crystal  symmetry  case  theory  remark  top zone-centre optical mode [cm-1]
tetragonal LaCr₂Si₂C  #123  -  HSE06  without LO-TO splitting  501
orthorhombic gallium aluminum arsenide (GaAl₅As₆)  #21  -  PBEsol  without LO-TO splitting  384
MoPt3Al2  P4/mmm  on the lattice of MoRu3Al2  r2SCAN  without LO-TO splitting  372
cubic intermetallic LiYPdSn  #216  -  PBEsol  without LO-TO splitting  340